Rh3AlCo2S8 (space group R-3m) by r2SCAN+rVV10 => magnetic moment 0.0 μB/atom
AlB2-type vanadium diboride (space group P6/mmm) by r²SCAN => magnetic moment 0.0 μB/atom
ZnN2O2F4 (space group C2/m) by HSE06+D3 => calculated least direct gap 3.27 eV, density 3.08 g/cm³, energy above competing phases 42 meV/atom
Co3Fe (space group P6_3/mmc) by r²SCAN => calculated band gap 0.0 eV